Simulation summary

TiTa5B12 [R-3m] was studied in DFT-r2SCAN, where its shear modulus equals 227 GPa and its Young's modulus equals 547 GPa.
TiTaN3 [R-3, no. 148] was studied in DFT-r2SCAN, where its shear modulus equals 112 GPa and its Young's modulus equals 295 GPa.
Within DFT-r2SCAN, ReCuAl2 [I-4m2, no. 119] is found to have a shear modulus of 90 GPa and a Young's modulus of 233 GPa.
Within r²SCAN+U, CuPdO2 [P42/mmc, no. 131] is found to have a shear modulus of 40 GPa and a Young's modulus of 112 GPa.
Within DFT-r2SCAN, Lu3HfPt4Sn4 [I-42m, no. 121] is found to have a shear modulus of 46 GPa and a Young's modulus of 122 GPa.
W3Si2O12 [Pbcn, no. 60] was studied in r²SCAN+U, where its shear modulus equals 43 GPa and its Young's modulus equals 112 GPa.
LiSc3O3N [Pm-3m, no. 221] was studied in DFT-r2SCAN, where its shear modulus equals 140 GPa and its Young's modulus equals 337 GPa.
AgMg4ScS6 [Fddd, no. 70] was studied in DFT-r2SCAN, where its shear modulus equals 46.4 GPa and its Young's modulus equals 117 GPa.
Within DFT-r2SCAN, FePtSb5As [C2/m] is found to have a shear modulus of 65 GPa and a Young's modulus of 159 GPa.
Na2Ca(O2)2 [Immm] was studied in r²SCAN+rVV10, where its shear modulus equals 20 GPa and its Young's modulus equals 54 GPa.
Within DFT-PBEsol, YRuIrSn [F-43m] is found to have a shear modulus of 84 GPa and a Young's modulus of 216 GPa.
Within DFT-r2SCAN, MgCu6Ga6 [Immm, no. 71] is found to have a shear modulus of 44 GPa and a Young's modulus of 118 GPa.
Within DFT-r2SCAN, Sc4ZrN5 [I4/m, no. 87] is found to have a shear modulus of 174 GPa and a Young's modulus of 414 GPa.
Within r²SCAN+rVV10, InTe [P63/mmc, no. 194] is found to have a shear modulus of 26 GPa and a Young's modulus of 66 GPa.
Mg3Au4Zn [P4/mmm] was studied in DFT-r2SCAN, where its shear modulus equals 30 GPa and its Young's modulus equals 81 GPa.
Mn4Fe3Ga2 [P-1] was studied in DFT-r2SCAN, where its shear modulus equals 44 GPa and its Young's modulus equals 116 GPa.
CrB-type NiB was studied in DFT-r2SCAN, where its shear modulus equals 121 GPa and its Young's modulus equals 317 GPa.
Within r²SCAN+rVV10, Cs2CaP2O6 [R-3m] is found to have a shear modulus of 41 GPa and a Young's modulus of 103 GPa.
Within DFT-r2SCAN, TaC [P63/mmc, no. 194] is found to have a shear modulus of 228 GPa and a Young's modulus of 559 GPa. When TaC (Fm-3m) is measured, the shear modulus is 221 GPa and the Young's modulus is 560 GPa.
Within r²SCAN+rVV10, tetragonal AgI is found to have a shear modulus of 6 GPa and a Young's modulus of 17 GPa. Experimentally, AgI (β, P63mc) has a shear modulus of 4.4 GPa and a Young's modulus of 12 GPa.
ScNiH6 [R-3m, no. 166] was studied in DFT-r2SCAN, where its shear modulus equals 46 GPa and its Young's modulus equals 118 GPa.
Within DFT-r2SCAN, NaSc3O3N [Pm-3m] is found to have a shear modulus of 134 GPa and a Young's modulus of 324 GPa.
Within DFT-r2SCAN, beta-MnS [F-43m] is found to have a shear modulus of 18 GPa and a Young's modulus of 49 GPa.
Within r²SCAN+rVV10, LiBC [P63/mmc, no. 194] is found to have a shear modulus of 142 GPa and a Young's modulus of 328 GPa.
Within r²SCAN+rVV10, InNbO3 [R-3, no. 148] is found to have a shear modulus of 22 GPa and a Young's modulus of 55 GPa.
MgSi10C10 [P3m1, no. 156] was studied in DFT-PBEsol, where its shear modulus equals 170 GPa and its Young's modulus equals 398 GPa.
Within DFT-r2SCAN, CaNd6Sc7Te14 [R-3, no. 148] is found to have a shear modulus of 28 GPa and a Young's modulus of 72 GPa.
Within DFT-r2SCAN, MnBeB3 [P2/m] is found to have a shear modulus of 200 GPa and a Young's modulus of 468 GPa.
LiBa2GaP2Se [I-4m2, no. 119] was studied in DFT-r2SCAN, where its shear modulus equals 28 GPa and its Young's modulus equals 70 GPa.
Within r²SCAN+rVV10, Ag2ZnGeTe4 [I-4] is found to have a shear modulus of 16 GPa and a Young's modulus of 44 GPa.
Within DFT-r2SCAN, SrCa3Al3Si5 [Pmm2, no. 25] is found to have a shear modulus of 42 GPa and a Young's modulus of 103 GPa.
K4CdBi2 [R-3m] was studied in DFT-r2SCAN, where its shear modulus equals 5 GPa and its Young's modulus equals 14 GPa.